Simulation summary

CHCHCHCHC adsorbed on the Ru(0001) surface | optB88-vdW//rev-vdW-DF2 (remark: the same calculation in rev-vdW-DF2 missed its lab check) | formation energy (against CH4(g) and H2(g)): 3.80 eV
an O vacancy near the interface of amorphous HfO2 on amorphous In2O3, 0.0 Å into the amorphous HfO2 from interface 1, total charge +1, reaction: H in the O vacancy → the vacancy + H on a nearby anion | r2SCAN (remark: one path at one site in one model; may include a change elsewhere in the stack; more than one step, with one saddle converged; only H's modes are counted; not checked against measurements) | zero-point correction to the forward barrier (with hydrogen): -0.038 eV | zero-point correction to the forward barrier (with deuterium): -0.027 eV | zero-point correction to the reverse barrier (with hydrogen): -0.178 eV | zero-point correction to the reverse barrier (with deuterium): -0.126 eV | zero-point correction to the reaction energy (with hydrogen): 0.140 eV | zero-point correction to the reaction energy (with deuterium): 0.099 eV
the reaction OSiO* → SiO* + O* on Si-terminated TaSi2(10-12) | RPBE//rev-vdW-DF2 (remark: not checked against measurements; the surface itself rearranges) | reaction energy (each species adsorbed separately): -0.27 eV
Ga dangling bond back-bonded to three N atoms near the interface of Si<sub>3</sub>N<sub>4</sub> on the polar faces of GaN, 0.6 Å into the GaN from interface 1, the Ga face, (0001), of GaN against Si3N4, total charge 0, reaction: Ga• + H2 → Ga-H + H | r2SCAN+rVV10 (remark: one path at one site in one model; the released atom ends up bonded, not free; an end point may not be fully relaxed; not checked against measurements) | energy of the final state relative to the neutral dangling bond alone and H2 in the gas: 0.97 eV | reaction energy from separated reactants to separated products: 1.09 eV
gaseous Ir(CO)(PF3)⁺, singlet, cation of: carbonyl(trifluorophosphine)iridium | PBE0-D3(BJ)//ωB97X-D3(BJ) | electronic energy of the triplet relative to the singlet: 0.55 eV
amorphous ternary oxide containing indium and gallium in a mole ratio of 3 to 1, In atom (bonded to 6 O; 3.60 Å from the defect) at interstitial H (charge +1; as a hydroxyl; nearest metals Ga at 2.5 Å, In at 2.7 Å, Ga at 2.9 Å, Ga at 3.2 Å and In at 3.2 Å) | HSE06 on r2SCAN geometries (remark: such values missed their lab check, which had only other elements; a learned potential made the glass) | quadrupole coupling C_Q of ¹¹⁵In: -177 MHz
Ca-doped tetragonal (P42/nmc) Hf<sub>0.5</sub>Zr<sub>0.5</sub>O<sub>2</sub> with Ca on 9.38% of cation sites and compensating vacancies on 4.69% of O sites, stress-free, one quasi-random Zr15Hf14Ca3O61 cell | r2SCAN+rVV10 (remark: the tetragonal cell is distorted, and is tetragonal only on average; nearer to cubic than to tetragonal) | volume per cation site: 33.50 Å³
c-In<sub>2</sub>O<sub>3</sub>, N dopant on an O site, charge +3, spin 1, about C1 symmetry, nucleus: O with 1 N at 1.26 Å and 1 In at 2.37 Å, 1.26 Å from the atom with the most spin | PBEsol on HSE06 geometries | isotropic ¹⁷O hyperfine coupling a: -9.94 MHz | axial ¹⁷O hyperfine coupling b (A∥ = a + 2b): 25.1 MHz | quadrupole coupling eQVzz/h of ¹⁷O: -6.93 MHz | net spin on the atom (in its Voronoi cell): 0.574 electrons